Simulation summary

## Nb4CN3 (Cmmm)
MACE-MPA-0 (machine-learned potential) results
energy of formation: -0.9 eV per atom

## Hf3ZrN4 (Cmmm)
GGA-PBE results
remark: doubtful: it includes the strain energy of another functional's geometry
energy of formation: -1.9 eV per atom

## Ga$_2$PSb (R3m)
GGA-PBEsol results
energy of formation: -0.2 eV per atom

## indium gallium phosphide (In$_5$GaP$_6$) (Pm)
PET-OMat-S (machine-learned potential) results
energy of formation: -0.3 eV per atom

## lutetium indium nitride (Lu$_3$InN$_4$) (I4/mmm)
GGA-PBEsol results
energy of formation: -1.4 eV per atom

## MoPt (Pmma)
LDA results
remark: doubtful: it includes the strain energy of another functional's geometry
energy of formation: -0.4 eV per atom

## Tm$_2$Fe$_2$CoPb$_5$ intermetallic (Ibam)
GGA-PBE results
energy of formation: 0.2 eV per atom

## Cd$_4$SnGeSi$_2$N$_8$ (P1)
PET-OMAD-S (machine-learned potential) results
energy of formation: -0.3 eV per atom